First-principles data

Crystal & Space group & System & Functional & Remark & Result & experiment \\
\hline
KNaSn2I6 & R3 & - & r2SCAN & - & calculated band gap E_g 1.59 eV & - \\
C15 YPt₂ & - & - & PBEsol & - & calculated band gap E_g 0.00 eV & band gap 0 eV (C15, a metal, no gap) \\
yttrium iridium gallium silicide (YIr₃GaSi) & No. 74 & - & r2SCAN & - & theoretical density 12.74 g cm⁻³; decomposition energy ΔE_d (compound minus competing phases) 16 meV atom⁻¹; cohesive energy (E_coh) 6.39 eV atom⁻¹; DOS at the Fermi level 0.37 per eV per atom & - \\
cubic sodium selenoantimonate & No. 217 & - & r²SCAN, of the electrons alone, at long wavelengths & - & refr. index 2.297; n_max − n_min 0.000 & - \\
Ca₂LaH₂F₅ & No. 44 & - & HSE06 & - & calculated direct band gap 4.27 eV & - \\
CaRhGe2 & Cmcm & - & r2SCAN & - & net magnetic moment μ 0.00 μ_B/atom & - \\
lithium mercury scandium oxide (LiHg₂ScO₄) & No. 12 & - & HSE06 & - & calculated band gap E_g 3.62 eV & - \\
CaNH & R3m & - & r2SCAN & - & heat of formation -0.89 eV atom⁻¹ & - \\
lithium yttrium sulfide (Li₂Y₂S₃) & No. 166 & wavelength: 633, thickness: 10 & PBEsol, from the optical spectrum & - & Drude plasma frequency 3.27 eV & - \\
cadmium gold aluminum telluride (Cd₂AuAlTe₄) & No. 121 & - & r²SCAN+rVV10, averaged at 300 K & - & average effective mass of holes 0.58 m_e & - \\
Li₂NbSbO₆ & No. 2 & - & HSE06 & - & calculated direct band gap 5.20 eV & - \\
tetragonal bismuth oxide bromide & - & - & HSE06+D3 & without LO-TO splitting & highest phonon wavenumber at q = 0 (without LO–TO splitting) 485 cm-1 & - \\